DFT results

Calculations on the He interstitial (He(i)) in InSc3N2 [P63/mmc] with DFT (r2SCAN) yield a He–host binding energy for a single guest atom of -2.25 eV, a volume occupied by a single inserted He atom of 5.0 Å³ and a change in total magnetic moment of the cell on adding one He atom of 0.00 Bohr magnetons.
Calculations on Heusler Ni2LiGe with DFT (r2SCAN) (remark: the magnetic order is undecided) yield a maximum local magnetic moment of 0.12 Bohr magnetons, a magnetisation μ0M of 0.06 T, an absolute DOS spin polarization at EF of 24 % and an energy of the lowest non-ferromagnetic order relative to the ferromagnetic state of 0.0 meV per magnetic atom.